formula	system	functional	remark	net W growth per cycle (100 °C) [atoms/nm²]	net W growth per cycle (200 °C) [atoms/nm²]
ABC-type thermal ALD of W on W(110) (A = WCl₅, B = CH₃CH₂I, C = H₂)	doses: 10 Pa for 2 s then 100 Pa for 10 s then 100 Pa for 10 s, with 5 s purges	a mean-field microkinetic model on r2SCAN+rVV10//rev-vdW-DF2 (worse than guessing on published processes)	this model missed its lab check; depends on steps whose barriers are unknown; no growth of W; that may be false, as this functional puts deposition too far uphill	0.00	0.00